Calculated properties

According to r²SCAN+U, copper magnesium zinc oxide (CuMg14ZnO16) (space group Pmmm, No. 47) has a magnetic moment of 0.00 μB/atom.
At the r²SCAN+rVV10 level, the (0001) face of GeSbTe3 (space group R3m, No. 160) shows a surface energy γ of 0.19 J m-2.
According to r2SCAN meta-GGA, FeTa2O6 (space group P42/mnm) (remark: without scattering by spins) has a κph,a (300 K, r2SCAN BTE) of 5.97 W m-1 K-1, a lattice thermal conductivity along the b axis at 300 K (BTE, r2SCAN) of 5.97 W m-1 K-1, a c-axis lattice thermal conductivity at 300 K from the Boltzmann transport equation with r2SCAN of 5.25 W m-1 K-1, an isotope-pure κph at T = 300 K, averaged over directions (BTE, r2SCAN) of 5.74 W m-1 K-1 and a max. principal κL (300 K, BTE, r2SCAN) of 5.97 W m-1 K-1.
According to r²SCAN+rVV10, InSbS2 (space group R-3m, No. 166) has a formation enthalpy of -0.45 eV per atom.
According to r2SCAN meta-GGA, FeSb3O7 (space group P21, No. 4) has a bulk elastic modulus of 85 GPa.
At the r2SCAN meta-GGA level, AgZn2InPo4 (space group I-4, No. 82) shows a magnetic moment of 0.00 μB/atom.
At the r2SCAN meta-GGA level, lanthanum bismuth telluride (La4Bi3Te) (space group I4/mmm, No. 139) shows an elastic shear modulus of 30 GPa and a Young's modulus of 76 GPa.
According to Boltzmann equation in r²SCAN, Zn2SiTe4 (space group I-4) (temperature: 300) has a directionally averaged lattice contribution to the thermal conductivity at 300 K (DFT, r2SCAN) of 5.32 W m-1 K-1, a lattice contribution to the thermal conductivity along the least conducting axis at 300 K, calculated by solving the BTE with the r²SCAN functional of 4.15 W m-1 K-1, a κL,max/κL,min at 300 K (r2SCAN, BTE) of 1.42, an average phonon broadening relative to mode frequency at 300 K from the BTE with the r2SCAN functional of 0.84 % and a ratio of coherence conductivity κc to total lattice thermal conductivity κL at 300 K (BTE with the r2SCAN functional) of 0.84 %.
According to r²SCAN+U, the (100) face of nickel vanadium oxide (NiV2O6) (space group P21/c, No. 14) has a surface energy γ of 0.75 J m-2.
According to r2SCAN meta-GGA, NaPdF3 (space group Pnma) has an average volume per atom of 13.1 Å³ per atom.
According to r2SCAN meta-GGA, strontium gallium tantalum oxide (SrGaTaO5) (space group C2/c, No. 15) has a κph,a (300 K, r2SCAN BTE) of 4.45 W m-1 K-1, a lattice thermal conductivity along the b axis at 300 K (BTE, r2SCAN) of 3.13 W m-1 K-1, a c-axis lattice thermal conductivity at 300 K from the Boltzmann transport equation with r2SCAN of 4.18 W m-1 K-1, a phonon MFP at 50% of cumulative κL at 300 K from the Boltzmann transport equation with r2SCAN of 21.7 nm, an isotope-pure κph at T = 300 K, averaged over directions (BTE, r2SCAN) of 4.16 W m-1 K-1 and a Γ_4ph/Γ_total of heat-carrying phonons at 300 K (r2SCAN, BTE) of 8.5 %.
According to r²SCAN+U, calcium copper vanadium oxide (CaCuV2O7) (space group P21/c, No. 14) (temperature: 300) (remark: without scattering by spins) has a largest eigenvalue of κ_lat (r2SCAN+U, phonon BTE, T = 300 K) of 2.46 W m-1 K-1, an average κL at 300 K without isotope scattering (r2SCAN+U, phonon BTE) of 1.99 W m-1 K-1, a BTE-calculated LTC along the a axis at 300 K using r2SCAN+U of 1.96 W m-1 K-1, a lattice thermal conductivity along the b axis at 300 K (BTE, r2SCAN+U) of 2.19 W m-1 K-1 and a κph ∥ c (300 K, BTE, r2SCAN with Hubbard U) of 1.71 W m-1 K-1.
According to r2SCAN meta-GGA, zirconium oxide (Zr3O) (space group R-3c, No. 167) has a density of 6.68 g/cm³, a ΔE vs. competing phases of -13 meV/atom, a cohesive energy per atom of 6.50 eV per atom and a density of states at the Fermi energy of 0.34 per eV per atom.
According to r2SCAN meta-GGA, orthorhombic Ag8SiS6 has a bulk elastic modulus of 50 GPa.
At the r2SCAN meta-GGA level, HfMo2O6 (space group P42/mnm) shows a magnetic moment of 0.44 μB/atom.
At the r2SCAN meta-GGA level, Na2Sr3Pd (space group Cmmm) shows a line resistivity at 8 nm linewidth and 300 K (square cross-section, r2SCAN with any spin-orbit coupling correction) of 41.1 μΩ·cm, an electron transport relaxation time τtr at 300 K (Drude model, r2SCAN, incl. any SOC correction) of 28.3 fs, a r2SCAN Ziman electron-phonon resistivity at 77 K, SOC-corrected where applicable of 3.53 μΩ·cm, a r²SCAN intraband plasma frequency with spin-orbit coupling correction, if any of 3.31 eV, a phonon-limited TCR at 300 K (r2SCAN, including any SOC correction) of 0.340 % per K and an electrical resistivity anisotropy ratio (max/min) of 1.34.